DFT results

Experiment gives MnAl2O4 (Fd-3m) an ordered moment of 3.7 μB (spinel, for Mn, neutron diffraction). Calculations on MnAl2O4 spinel with SCAN (remark: not the ground state) yield a maximum spin magnetic moment on a single atom of 4.461 Bohr magnetons.
Experimentally, GaAs (F-43m) has an ionisation energy of 5.34 eV (single crystal, (100) face, c(4x4) reconstruction). Calculations on the (100) face of GaAs (space group P4_2/mnm, No. 136) (13.8-Å-thick slab) with r²SCAN yield an IP of 5.28 eV.
Calculations on IrPdCoNiSi2 (space group Pmm2) with SevenNet-l3i5 (machine-learned potential) yield a Debye temperature ΘD from the average sound velocity of 345.1 K.
Calculations on neutral Pt_Sn in HfSnPtS6 (space group P3m1, No. 156) (relative to the pure elements, supercell of 36 atoms) with rVV10 yield an E_f of -0.18 eV.
With vdW-DF-cx, we obtain for the (10-10) face of La3IrNi2Zn3 (space group P-62m, No. 189) (18.5-Å-thick slab) a work function Φ of 2.03 eV.
With PBEsol, we obtain for K8NaLi3P4 (space group Imm2, No. 44) an effective mass of electrons of 0.17 m_0.
Calculations on Re_Pd in Pd2In3 (space group P-3m1, No. 164) (on 1 of 12 sublattice sites) with HISS (remark: doubtful) yield an average DOS within approximately ±0.4 eV of the Fermi level of 0.273 states/eV per atom.
With PBEsol, we obtain for the (001) surface of Pb2O3 (space group P21/c) (7.2 Å film) an IP of 5.56 eV.
Calculations on neutral Hf_i in Hf5S6Se2Te2 (space group Cm, No. 8) (relative to the pure elements, supercell of 30 atoms) with rVV10 (remark: doubtful: it relaxed to a cell whose proportions differ from the given one's by over 8%) yield an E_f of -0.52 eV.
Calculations on Ta4Ir5Zn (space group P4/mmm) with r2SCAN+SOC yield an average DOS within approximately ±0.4 eV of the Fermi level of 0.695 states/eV per atom.
With PET-OMat-S (machine-learned potential), we obtain for Mg2Sc2MnS6 (space group C2/m) an E_form of -1.48 eV per atom.
Calculations on SnGeTe (space group P2_1/m, No. 11) with rVV10 yield a lattice parameter a of 4.522 Å, a cell parameter along the b axis of 4.369 Å, a c-axis length of 10.35 Å, a D_calc of 5.311 g/cm3, an average distance from each atom to its closest neighbor of 2.731 Å and a Sn–neighbour distance averaged over the 4 closest atoms of 2.780 Å.
Calculations on the (010) face of CuCd2GaS4 (space group Cm, No. 8) (9.7-Å-thick slab) with LDA yield an EA of 4.43 eV.
With r²SCAN, we obtain for Ir_Ru in KRuO3 (space group R-3m, No. 166) (on 1 of 8 sublattice sites) an average DOS within approximately ±0.4 eV of the Fermi level of 0.356 states/eV per atom.
Calculations on a neutral O vacancy in AcMnOTe2 (space group C2/m) (30-atom cell) with HSE06 (remark: not the ground state) yield a total spin magnetic moment of the cell of 26.5 Bohr magnetons and a maximum spin magnetic moment on a single atom of 4.425 Bohr magnetons.
With PBEsol+D3, we obtain for the (110) face of CuGaGe (space group F-43m, No. 216) (10.2-Å-thick slab) an average DOS within approximately ±0.2 eV of the Fermi level of 0.413 states/eV per atom.
Calculations on InBSb2 (space group P3m1, No. 156) with PBEsol yield an average DOS within approximately ±0.4 eV of the Fermi level of 0.306 states/eV per atom.
Calculations on FeNi2W (space group P4/mmm, No. 123) with HSE06 (remark: doubtful: it includes the strain energy of another functional's geometry) yield an E_form of 0.51 eV per atom.
With SCAN+rVV10, we obtain for Mg14NiSn (space group Amm2) an average DOS within approximately ±0.4 eV of the Fermi level of 0.381 states/eV per atom.
With PET-OMAD-S (machine-learned potential), we obtain for Hg4Si3GeS4 (space group Cm, No. 8) a bulk modulus K of 26 GPa.
Calculations on a neutral Te vacancy (site 6 of 8) in SnGeTe2 (space group Cm) (48-atom cell, from the pure elements) with r²SCAN yield an E_f of 2.41 eV.
Calculations on Al_Ga in Ti6ZnGa (space group Pm-3, No. 200) (on 1 of 4 sublattice sites) with PET-MAD-S 1.6 (machine-learned potential) yield a substitution energy of 0.51 eV.
Calculations on As substituting for Co in L12 TaCo3 (space group Pm-3m) (1 in 24) with SOGGA11 yield an average DOS within approximately ±0.4 eV of the Fermi level of 1.029 states/eV per atom.
With HISS, we obtain for the (010) face of double perovskite Sr2LuNbO6 (5.8-Å-thick slab) an EA of 1.36 eV.
With HSE06, we obtain for the (010) surface of SrLaAgSTe2 (space group Cmcm) (14.4 Å film) an EA of 2.41 eV.
Calculations on a sheet of La2PbI2 (space group P-3m1) (2 layers) with r2SCAN+rVV10 yield a hole effective mass (harmonic mean over directions) of 0.551 m_0.
Calculations on the (100) face of In4GaP4As (space group I-4m2, No. 119) (4.1-Å-thick slab) with PBEsol+D3 yield a calculated lowest direct bandgap of 1.328 eV.
Calculations on Mg3Zn2CdS3Se3 (space group Cm) with HSE06 yield a Zn–neighbour distance averaged over the 4 closest atoms of 2.432 Å and a Cd–neighbour distance averaged over the 4 closest atoms of 2.595 Å.
With PBEsol, we obtain for the (100) face of BaMgAsF (space group P4/nmm, No. 129) (13.1-Å-thick slab) an IP of 3.81 eV.
With HSEsol, we obtain for the (10-11) face of ZnGeO3 ilmenite (12.4-Å-thick slab) an EA of 4.69 eV.
With r²SCAN, we obtain for the (11-20) face of LaYSeS (space group R3m, No. 160) (8.0-Å-thick slab) a work function Φ of 2.46 eV.
Calculations on P substituting for S (site 2 of 3) in Ga6Al2Se5S3 (space group P3m1) (1 in 9) with r²SCAN yield a total spin magnetic moment of the cell of 1 Bohr magnetons and a maximum spin magnetic moment on a single atom of 0.317 Bohr magnetons.